Simulation summary

formula	symmetry	system	functional	remark	result
hexagonal tantalum nitride TaN	P-6m2, hexagonal	Pt(i) diffusion	DFT-r2SCAN	-	net Bader charge of the Pt atom in the transition state -0.57 e; Pt magnetic moment at the saddle point 0 μB; relaxation volume ΔV_rel at the transition state 30.8 Å3; shortest Pt-N interatomic distance at the saddle point 1.92 Å; shortest Pt-Ta interatomic distance at the saddle point 2.31 Å
pristine platinum (111) substrate	-	surface Pt atom (bonded to 9 Pt, and to C of the adsorbate; 0.2 Å above the adsorbate-free surface's top heavy atom; Pt-Pt 2.73 to 2.96 Å, Pt-adsorbate C 2.05 Å; one of 4 alike) beside reacted Mo(CO)6 (split into C5MoO5 (on Pt) and CO (on Pt)), adsorbed at a surface density of 0.94 × 10¹⁴ per cm²	r2SCAN on r2SCAN+rVV10 geometries	other products may be lower	atoms-in-molecules (AIM) charge on Pt in the ground state 0.05 e; Bader charge of Pt with the core hole (hole charge included) 0.11 e; initial-state ΔBE(Pt 4f7/2) range across like atoms (max − min) 0.19 eV
orthorhombic titanium silicide TiSi2	Cmcm, orthorhombic	Pt diffusing by the vacancy mechanism, replacing silicon, paired with a silicon vacancy, with a < c < b	DFT-r2SCAN	-	net Bader charge of the Pt atom in the transition state -1.14 e; Pt magnetic moment at the saddle point 0 μB; relaxation volume ΔV_rel at the transition state -1.9 Å3; shortest Pt-Si interatomic distance at the saddle point 2.59 Å; shortest Pt-Ti interatomic distance at the saddle point 2.61 Å
tetragonal titanium tantalum nitride TiTaN2	I41/amd, tetragonal	Pt(Ti), ordered phase of the alloy	DFT-r2SCAN	-	partial charge on platinum from Bader analysis -0.02 e; atomic magnetic moment of platinum 0 μB; defect relaxation volume 8.6 Å3; shortest Pt-N interatomic distance 1.96 Å